r²SCAN run on Ba5Sb2OTe (P4/mmm) finished: frequency of the lowest Γ-point optical mode (negative values denote imaginary frequencies) = -32.41 1/cm
PBEsol run on Ba2Mn2O8Sr (No. 166), under biaxial strain of -1.5% in the (0001) plane (remark: without LO-TO splitting) finished: top zone-centre optical mode = 859 1/cm
SOGGA11-X run on AsCo2S2Sb (No. 4) finished: calculated band-gap energy = 3.34 eV
r2SCAN+SOC run on C2CrN4Nb4V (No. 8), under biaxial strain of -1.5% in the (100) plane finished: density of states N(E) averaged over approximately E_F ± 0.4 eV = 0.358 states/eV per atom, strain energy = 10.42 meV per atom, average in-plane stress (tensile positive) = -11.14 GPa
rVV10 run on In3La3Rh2 (No. 189) finished: density of states N(E) averaged over approximately E_F ± 0.2 eV = 0.725 states/eV per atom
PBEsol run on Cu4PbS6Sn (No. 8) finished: volume per atom = 20.1 Å³ per atom
r²SCAN run on K2TaNbO6 (Imm2), +1% biaxial strain in the (010) plane finished: lattice parameter a = 5.733 angstrom, cell length b = 7.921 angstrom, c-axis lattice parameter = 5.745 angstrom, ρ = 5.704 g cm⁻³, avg. NN distance r_NN = 2.084 angstrom, distance from oxygen to the closest atom in its first coordination shell = 1.892 angstrom
MACE-MPA-0 (machine-learned potential) run on Au2SeSnTe3Zn (No. 8) finished: E_f = -0.21 eV atom⁻¹
HSE03 run on L12 ZrRh3 (Pm-3m), +1.2% biaxial strain in the (111) plane (remark: without LO-TO splitting) finished: top zone-centre optical mode = 214 1/cm
rMS-RPBEl run on F4MoN2 (No. 2), +0.8% uniaxial deformation along [100] finished: magnetic moment per atom = 0.29 μ_B/atom
r²SCAN run on Hg5S2Se3 (No. 160) (remark: without LO-TO splitting) finished: top zone-centre optical mode = 266 1/cm
r²SCAN run on Be3HgTe4 (No. 215) finished: frequency of the lowest Γ-point optical mode (negative values denote imaginary frequencies) = 51.99 1/cm, refractive index difference n_e − n_o = 0.000